gas-phase reaction Sn(OEt)2 → Sn(OEt) + OEt by a collision-limit estimate on ωB97M-V//PBE0-D3(BJ) (remark: not checked against measurements) → log10 of an upper bound on the high-pressure rate constant in s⁻¹ at 200 °C -17.4, log10 of an upper bound on the high-pressure rate constant in s⁻¹ at 300 °C -10.9, log10 of an upper bound on the high-pressure rate constant in s⁻¹ at 400 °C -6.3
gas-phase reaction Zr(NMe2)3(OEt) → Zr(NMe2)2(OEt) + NMe2 by a collision-limit estimate on ωB97M-V//PBE0-D3(BJ) (remark: not checked against measurements) → log10 of an upper bound on the high-pressure rate constant in s⁻¹ at 200 °C -21.0, log10 of an upper bound on the high-pressure rate constant in s⁻¹ at 300 °C -14.0, log10 of an upper bound on the high-pressure rate constant in s⁻¹ at 400 °C -9.0
gas-phase reaction Si(NCO)(NMe2)3 → Si(NMe2)3 + NCO by a collision-limit estimate on ωB97M(2)//PBE0-D3(BJ) (remark: not checked against measurements) → log10 of an upper bound on the high-pressure rate constant in s⁻¹ at 200 °C -40.0, log10 of an upper bound on the high-pressure rate constant in s⁻¹ at 300 °C -29.6, log10 of an upper bound on the high-pressure rate constant in s⁻¹ at 400 °C -22.4
gas-phase reaction GeI3 → GeI2 + I by a collision-limit estimate on CCSD(T)//PBE0-D3(BJ) (remark: not checked against measurements) → log10 of an upper bound on the high-pressure rate constant in s⁻¹ at 200 °C 6.1, log10 of an upper bound on the high-pressure rate constant in s⁻¹ at 300 °C 7.9, log10 of an upper bound on the high-pressure rate constant in s⁻¹ at 400 °C 9.1
gas-phase reaction SiCl3(SH) → SiCl3 + SH by a collision-limit estimate on ωB97M-V//PBE0-D3(BJ) (remark: not checked against measurements) → log10 of an upper bound on the high-pressure rate constant in s⁻¹ at 200 °C -24.0, log10 of an upper bound on the high-pressure rate constant in s⁻¹ at 300 °C -16.8, log10 of an upper bound on the high-pressure rate constant in s⁻¹ at 400 °C -11.7
the gas-phase reaction SiH3(Me-amd) → SiH3 + Me-amd, Me-amd: N,N'-dimethylacetamidinato by a collision-limit estimate on PBE0-D3(BJ) (remark: not checked against measurements) → log10 of an upper bound on the high-pressure rate constant in s⁻¹ at 200 °C -21.5, log10 of an upper bound on the high-pressure rate constant in s⁻¹ at 300 °C -14.4, log10 of an upper bound on the high-pressure rate constant in s⁻¹ at 400 °C -9.5
the gas-phase reaction CoCl2(AsH3) → CoCl2 + AsH3 by a collision-limit estimate on PBE0-D3(BJ) (remark: not checked against measurements) → log10 of an upper bound on the high-pressure rate constant in s⁻¹ at 200 °C 9.8, log10 of an upper bound on the high-pressure rate constant in s⁻¹ at 300 °C 10.8, log10 of an upper bound on the high-pressure rate constant in s⁻¹ at 400 °C 11.6
the gas-phase reaction Ru(allyl)2 → Ru(allyl) + allyl by a collision-limit estimate on ωB97M(2)//PBE0-D3(BJ) (remark: not checked against measurements; a ground state's spin is unsure) → log10 of an upper bound on the high-pressure rate constant in s⁻¹ at 200 °C -17.9, log10 of an upper bound on the high-pressure rate constant in s⁻¹ at 300 °C -11.3, log10 of an upper bound on the high-pressure rate constant in s⁻¹ at 400 °C -6.7
gas-phase reaction PdCl2(PMe3)2 → PdCl2(PMe3) + PMe3 by a collision-limit estimate on ωB97M(2)//PBE0-D3(BJ) (remark: not checked against measurements) → log10 of an upper bound on the high-pressure rate constant in s⁻¹ at 200 °C -0.7, log10 of an upper bound on the high-pressure rate constant in s⁻¹ at 300 °C 2.7, log10 of an upper bound on the high-pressure rate constant in s⁻¹ at 400 °C 5.2
gas-phase reaction Ti(NMe2)(OH)3 → Ti(OH)3 + NMe2 by a collision-limit estimate on ωB97M(2)//PBE0-D3(BJ) (remark: not checked against measurements) → log10 of an upper bound on the high-pressure rate constant in s⁻¹ at 200 °C -13.8, log10 of an upper bound on the high-pressure rate constant in s⁻¹ at 300 °C -8.1, log10 of an upper bound on the high-pressure rate constant in s⁻¹ at 400 °C -4.1
gas-phase reaction B(NMe2) → B + NMe2 by a collision-limit estimate on ωB97M-V//PBE0-D3(BJ) (remark: not checked against measurements) → log10 of an upper bound on the high-pressure rate constant in s⁻¹ at 200 °C -39.0, log10 of an upper bound on the high-pressure rate constant in s⁻¹ at 300 °C -29.2, log10 of an upper bound on the high-pressure rate constant in s⁻¹ at 400 °C -22.3
gas-phase reaction MoO(OtBu)4 → MoO(OtBu)3 + OtBu by a collision-limit estimate on PBE0-D3(BJ) (remark: not checked against measurements) → log10 of an upper bound on the high-pressure rate constant in s⁻¹ at 200 °C -4.0, log10 of an upper bound on the high-pressure rate constant in s⁻¹ at 300 °C 0.4, log10 of an upper bound on the high-pressure rate constant in s⁻¹ at 400 °C 3.5
gas-phase reaction GaH2 → GaH + H by a collision-limit estimate on r2SCAN-D4//PBE0-D3(BJ) (remark: not checked against measurements) → log10 of an upper bound on the high-pressure rate constant in s⁻¹ at 200 °C -5.1, log10 of an upper bound on the high-pressure rate constant in s⁻¹ at 300 °C -1.5, log10 of an upper bound on the high-pressure rate constant in s⁻¹ at 400 °C 1.0
the gas-phase reaction PtI4 → PtI3 + I by a collision-limit estimate on ωB97M-V//PBE0-D3(BJ) (remark: not checked against measurements; spin-contaminated; the program warned about an electronic state; a species has a lower, rearranged form) → log10 of an upper bound on the high-pressure rate constant in s⁻¹ at 200 °C 3.2, log10 of an upper bound on the high-pressure rate constant in s⁻¹ at 300 °C 5.6, log10 of an upper bound on the high-pressure rate constant in s⁻¹ at 400 °C 7.3
the gas-phase reaction Mg(acac)2(NCMe) → Mg(acac)2 + MeCN, NCMe: acetonitrile, acac: acetylacetonato by a collision-limit estimate on ωB97M-V//PBE0-D3(BJ) (remark: not checked against measurements; at the collision or kT/h limit) → log10 of an upper bound on the high-pressure rate constant in s⁻¹ at 200 °C 13.0
gas-phase reaction Mo(CO)5(NCMe) → Mo(CO)4(NCMe) + CO, NCMe: acetonitrile by a collision-limit estimate on r2SCAN-D4//PBE0-D3(BJ) (remark: not checked against measurements) → log10 of an upper bound on the high-pressure rate constant in s⁻¹ at 200 °C 1.0, log10 of an upper bound on the high-pressure rate constant in s⁻¹ at 300 °C 4.2, log10 of an upper bound on the high-pressure rate constant in s⁻¹ at 400 °C 6.3